Task: estimate the DD-RSH-CAM result for substitutional Si on the Ga site in chalcopyrite silver gallium sulfide.
Answer: transition level ε(0/1+) measured from the VBM 2.76 eV and transition level ε(0/1+) measured down from the CBM 0.03 eV

Task: estimate the HSE06 result for a vacancy on the Sr sublattice in SrZr4(AsO4)6 (R-3).
Answer: transition level ε(1+/2+) measured from the VBM 0.27 eV and transition level ε(1+/2+) measured down from the CBM 6.13 eV

Task: estimate the r2SCAN with HSE06 band edges result for Y on Cd's site in CdO (Fm-3m) (remark: Its formation energy is below zero at every Fermi level, so either the crystal takes up this defect in bulk, or a competing phase that would limit it isn't listed).
Answer: transition level ε(0/1+) measured from the VBM 0.89 eV and transition level ε(0/1+) measured down from the CBM 0.01 eV

Q: What does DD-RSH-CAM give for substitutional Br on the Te site in InSiTe3 (C2/m) (crystallographic position 8j, x/a = 0.24, y/b = 0.17, z/c = 0.74) (remark: further charges may be stable)?
A: The transition level ε(0/1+) measured from the VBM is 1.19 eV and the transition level ε(0/1+) measured down from the CBM is 0.03 eV.